Simulation summary

TaMoRu2Ni2Si6 (space group Cm), +1% [001] uniaxial strain by BEEF-vdW => cell volume per atom 15.2 Å³/atom
ordered ZrS0.2Se1.8 (space group P3m1), at 3 GPa by HSE06+D3 => cell volume per atom 23.4 Å³/atom
cubic perovskite KMnCl3, at 2 GPa by HSE06 hybrid DFT => calculated energy gap 5.58 eV
Sc2CrCo9 (space group P4/mmm) by PET-OMat-S (machine-learned potential) => minimum optical phonon frequency ω_min at the Γ point (imaginary modes negative) 85.68 1/cm
BeAl2SiN4 (space group I-42m) by PET-OMat-S (machine-learned potential) => elastic constant C44 191.2 GPa, ν (Hill average) 0.218, aggregate compressional wave velocity V_P 11.10 km s⁻¹, polycrystalline shear wave velocity 6.663 km s⁻¹, elastic Debye temperature θ_D 1033 K
CsIn2P (space group I41/amd) by SOGGA11 (remark: doubtful: it includes the strain energy of another functional's geometry) => formation energy from the elements 0.40 eV atom⁻¹
Eu3SnZnTe5 (space group R3m), at 0.5 GPa by DFT (PBEsol) => magnetization M 2.10 μB/atom
MgCd2Sc6Ga3 (space group C2/m) by MACE-MPA-0 (machine-learned potential) => cell volume per atom 20.6 Å³/atom
Ca3HfSnO7 (space group I4mm) by HSE06 hybrid DFT => calculated energy gap 4.72 eV
HfIrSb (space group P42/mmc) by r2SCAN meta-GGA => mean density of states in a window of roughly ±0.4 eV centred on E_F 0.427 states/eV per atom, E − E(F-43m ordering) 382.7 meV atom⁻¹
BaPb2Te3 (space group P-3m1), -1% biaxial strain in the (0001) plane by DFT-LDA => onset energy of strong light absorption (abs. coeff. 10/μm) 1.800 eV, reflectance at 589 nm 53.48 %, 589 nm refractive index 5.954, k (589 nm) 1.685, 193 nm refractive index 1.390, k (193 nm) 1.324
Cd2HfTiO6 (space group R3), +3% [0001] uniaxial strain, lateral dimensions fixed by N12 => calculated energy gap 3.00 eV
TlVF8 (space group Amm2), -1% [001] uniaxial strain by GW (G₀W₀@r2SCAN) => calculated energy gap 4.07 eV
NiGe2 (space group Fm-3m) by DFT (PBEsol) => bulk modulus K 126 GPa
Sc2FeCo3 (space group R-3m), under biaxial strain of +1.6% in the (0001) plane, other dimensions fixed by DFT (PBEsol) (remark: doubtful) => magnetization M 0.68 μB/atom
ordered Zr0.5Ti0.5Pd (space group P4/mmm), biaxial ε_∥ = -1%, (001) plane by r2SCAN meta-GGA => cell volume per atom 16.9 Å³/atom
CuAgIrBr6 (space group R3) by r2SCAN+D3(BJ)-ATM (remark: doubtful: the smearing may have much effect on the result) => spin polarisation near the Fermi level -76.80 %, largest atomic spin magnetic moment 0.387 μB
Cu7Pb (space group Fm-3m) by r2SCAN meta-GGA => formation energy from the elements 0.20 eV atom⁻¹
C3IN (space group P21/m), on the lattice of C3BrN by HSE06+D3 => calculated energy gap 4.08 eV
KAsSe3 (space group Immm) by HSE06 hybrid DFT => calculated energy gap 1.12 eV
LaInH6 (space group R-3m) by HSE06 hybrid DFT => cell volume per atom 10.9 Å³/atom
Cu2Ag7 (space group P-31m) by optB86b-vdW => mean density of states in a window of roughly ±0.2 eV centred on E_F 0.243 states/eV per atom
Mg2ZrCu (space group I4/mmm) by PET-OMat-S (machine-learned potential) => cell volume per atom 19.2 Å³/atom
ZrIrCuAl (space group P-43m) by PET-OMat-S (machine-learned potential) => shear modulus (VRH average) 35.88 GPa, E_VRH 99.57 GPa, highest zone-center phonon frequency of the computed cell 297.8 1/cm, E − E(F-43m ordering) 33.63 meV atom⁻¹, ν (Hill average) 0.388, aggregate compressional wave velocity V_P 4.471 km s⁻¹
S (space group C2/c), biaxial ε_∥ = +0.75%, (100) plane by HSE06+D3 => length of lattice vector a 12.77 Å, unit-cell edge length b 10.60 Å, cell length c 8.776 Å, crystallographic density D_x 1.887 g/cc, mean nearest-neighbour (NN) spacing 2.027 Å, shortest center-to-vertex distance in the S coordination polyhedron 2.020 Å [lab value: unstrained S (S8 molecular solid, Fddd): density = 2.07 g/cm³ (298 K)]
Pd7Ge (space group Fm-3m) by HSE06 hybrid DFT => calculated energy gap 0.00 eV
ZrTiPd2Si2 (space group R3m), biaxial ε_∥ = +2.4%, (11-20) plane by HSE06 hybrid DFT => onset energy of strong light absorption (abs. coeff. 10/μm) 1.899 eV, reflectance at 589 nm 50.41 %, 589 nm refractive index 5.575, k (589 nm) 1.318, 193 nm refractive index 2.073, k (193 nm) 2.196
AuGa (space group P21/m) by DFT-LDA => mean density of states in a window of roughly ±0.2 eV centred on E_F 0.271 states/eV per atom
InTa3Bi5 (space group P6/mmm), biaxial ε_∥ = -3%, (10-10) plane by rev-vdW-DF2 => mean density of states in a window of roughly ±0.2 eV centred on E_F 0.538 states/eV per atom
AuTaBr6 (space group R-3), at 4 GPa by HSE06 hybrid DFT => cell volume per atom 26.0 Å³/atom
MnCo4Fe4 (space group I4/mmm) by MACE-MPA-0 (machine-learned potential) => minimum optical phonon frequency ω_min at the Γ point (imaginary modes negative) 112.7 1/cm
Ag2SbAsSe4 (space group Imma) by DFT (PBEsol) => formation energy from the elements -0.13 eV atom⁻¹